Calculated properties

Compound; Space group; System; Theory; Remark; Result
CrMoAs₂; Pmc2₁; (010) face, 18.7 Å film; HSE06; doubtful: it includes the strain energy of another functional's geometry; γ_surf 2.40 J m-2
TaMoS₄; Pmma; nanosheet, 3 layers; HISS+SOC; -; electronic density of states near the Fermi level (within about 0.2 eV) 0.259 states/eV per atom
La2CuPd5Al; Cm; -; r2SCAN; -; enthalpy of formation -0.77 eV/atom
MgScNi; P-62m; (10-10) surface, 6.1 Å film; PBEsol; -; electronic density of states near the Fermi level (within about 0.2 eV) 0.881 states/eV per atom
HfPd5In4; P4/mmm; -; r2SCAN+D3(BJ)-ATM+SOC; -; electronic density of states near the Fermi level (within about 0.2 eV) 0.332 states/eV per atom
VTa₂NbC₄; R3m; (112̄0) face, 6.2 Å film; r2SCAN; -; electronic density of states near the Fermi level (within about 0.2 eV) 0.465 states/eV per atom
Ba₂Pt₆GaAs; R3̄m; -; PBEsol; -; incompressibility 117 GPa
Hf₇TiC₆N₂; Cm; neutral nitrogen-site vacancy (site 1 of 2), 32-atom cell, from the pure elements; PBEsol; -; E_form 3.53 eV
Ca₄GeSe₅; I4; neutral germanium antisite on the calcium site, 30-atom cell; r2SCAN; -; "avg. 1NN radial relaxation around the defect (+ outward, − inward) -0.016 Å; largest atomic shift in the host crystal 0.186 Å"
Hf2Pt3Pd; -; (110) film, about 7 Å thick, with Au for the outermost Pd; HSE06; doubtful; electronic density of states near the Fermi level (within about 0.2 eV) 0.350 states/eV per atom
Hf₂Si; P6̄2m; -; PBEsol; -; incompressibility 147 GPa
Cd2SSe; P3m1; (11-20) surface, 4.2 Å film; LDA; doubtful: it includes the strain energy of another functional's geometry; γ_surf 0.38 J m-2